Within r²SCAN, GaNaS$_2$ (space group I$\bar{4}$2d) is found to have a volume of 22.7 Å³/atom.
BiSbTi$_2$Zr$_2$ (space group I4mm) was studied in r²SCAN, where its density of states within about 0.2 eV of the Fermi level equals 0.622 states/eV per atom, its shear modulus (Hill average) equals 38.40 GPa, its Young's modulus (Hill average) equals 103.8 GPa, its elastic constant C11 equals 156.8 GPa, its elastic constant C12 equals 95.31 GPa and its elastic constant C13 equals 89.00 GPa.
Within PBEsol+SOC, IrPd$_2$ (space group I4/mmm) is found to have a calculated band gap of 0.00 eV.
CdMg$_3$S$_3$Se (space group Amm2) was studied in HSE06@PBE, where its calculated band gap equals 2.87 eV.
AlRu$_4$ (space group I4/m) was studied in r²SCAN, where its density of states within about 0.2 eV of the Fermi level equals 1.197 states/eV per atom.
Within HSE, Cu$_8$Ni$_2$RhRu (space group I4/mmm) (remark: doubtful) is found to have a magnetic moment of 0.33 μB/atom.
Cd$_3$S$_6$Te$_2$Zn$_5$ (space group P3m1) (biaxially strained by +0.8% in the (0001) plane) was studied in Stillinger-Weber (force field), where its volume equals 24.0 Å³/atom.
Within LDA, AlCoRuW (space group Pmmm) is found to have a bulk modulus of 262 GPa.
Within HSE, Cl$_5$CrTi (space group Immm) is found to have a magnetic moment of 0.71 μB/atom.
Pt3Mn4 (space group R3) was studied in GGA-PBEsol (remark: not the ground state), where its magnetic moment equals 2.09 μB/atom.
Within r²SCAN, antifluorite potassium hexabromoosmate (uniaxially strained by -1% along [111]) is found to have a density of states within about 0.2 eV of the Fermi level of 0.577 states/eV per atom, a spin polarisation near the Fermi level of -100 %, a largest spin moment on one atom of 1.518 μB, an energy relative to the unstrained cell of 0.261 meV/atom and a uniaxial stress, positive in tension of -0.263 GPa.
CrFe$_3$ (space group P$\bar{6}$m2) was studied in PET-OMat-S (machine-learned potential) (remark: without LO-TO splitting), where its highest zone-center phonon equals 273 cm-1.
Within r²SCAN, Al$_3$Cu$_3$Ir$_2$ (space group P3m1) is found to have a density of states within about 0.2 eV of the Fermi level of 0.313 states/eV per atom.
C$_{10}$H$_8$N$_2$S (space group P$\bar{1}$) (at p = 3 GPa) was studied in HISS, where its electron effective mass equals 2.16 m_e.
Within rev-vdW-DF2, ordered SnTe$_{0.125}$Se$_{0.875}$ (space group Cm) is found to have a calculated smallest direct gap of 0.687 eV.
copper metasilicate (space group Pmma) (biaxially strained by -1.6% in the (001) plane) was studied in r²SCAN+rVV10 (remark: not the ground state), where its magnetic moment equals 0.20 μB/atom.